{"compound": "tetragonal Mg₄CuO₅", "space_group": "I4/mmm", "method": "r2SCAN+D3(BJ)", "N(E) within ~0.4 eV of E_F [states/eV per atom]": 0.104, "spin polarization near E_F [%]": -85.48, "largest on-site spin moment [Bohr magnetons]": 0.650}
{"compound": "hexagonal Mg₂RhAl₃", "space_group": "P6₃/mmc", "system": "neutral magnesium vacancy, 36-atom supercell", "method": "DFT-HSE06", "N(E) within ~0.4 eV of E_F [states/eV per atom]": 0.351}
{"compound": "HfNb₂Se₆", "system": "antimony atom occupying a niobium lattice site in a sheet, 1 of 6 replaced", "method": "DFT-HSE06", "N(E) within ~0.4 eV of E_F [states/eV per atom]": 0.292}
{"compound": "famatinite Cu₃SbS₄", "space_group": "I4̄2m", "system": "nitrogen atom occupying a sulfur lattice site, doped with 6.25% nitrogen", "method": "DFT-HSE06", "N(E) within ~0.4 eV of E_F [states/eV per atom]": 0.247}
{"compound": "orthorhombic MgLa₂IrRh₂Ga₄", "space_group": "I2₁2₁2₁", "method": "OFR2", "N(E) within ~0.4 eV of E_F [states/eV per atom]": 0.711}
{"compound": "cubic V", "space_group": "Im3̄m", "method": "DFT-r2SCAN", "N(E) within ~0.4 eV of E_F [states/eV per atom]": 1.614}
{"compound": "ZrTiTe4", "space_group": "P2/m", "system": "Ga substituting for Ti, 1 in 4", "method": "rVV10", "N(E) within ~0.4 eV of E_F [states/eV per atom]": 0.462}
{"compound": "tetragonal CaFe₂Si₂", "space_group": "I4/mmm", "method": "DFT-PBEsol", "N(E) within ~0.4 eV of E_F [states/eV per atom]": 0.878, "spin polarization near E_F [%]": -38.99, "largest on-site spin moment [Bohr magnetons]": 0.745}
{"compound": "tetragonal La₂RhPt₃Si₄", "space_group": "P4̄m2", "system": "nickel atom occupying a silicon lattice site (site 3 of 3), doped with 25% nickel", "method": "DFT-r2SCAN", "remark": "doubtful: the average over energy may be far from the value at the Fermi level itself, and can even change the other way", "N(E) within ~0.4 eV of E_F [states/eV per atom]": 0.542}
{"compound": "tetragonal SrLa₃Au₄", "space_group": "P4/mmm", "method": "HISS", "N(E) within ~0.4 eV of E_F [states/eV per atom]": 0.592}
{"compound": "rhombohedral Pt₂NiSi₄", "space_group": "R3̄m", "system": "neutral silicon vacancy (9-fold site), 28-atom supercell", "method": "BEEF-vdW", "N(E) within ~0.4 eV of E_F [states/eV per atom]": 0.374}
{"compound": "Hf3Ta2NbC6", "space_group": "P-1", "system": "B substituting for C (next to 3 Hf, 2 Nb and 1 Ta), 1 in 12", "method": "DFT-r2SCAN", "N(E) within ~0.4 eV of E_F [states/eV per atom]": 0.256}